trigonal ordered WS₀.₅Se₁.₅ in P-3m1, no. 164, 5% unlike-species pairs, P-3m1 ordering by LDA (VWN) (remark: doubtful: it includes the strain energy of another functional's geometry) → energy relative to the P-3m1 order with 20% unlike pairs 0.179 meV/atom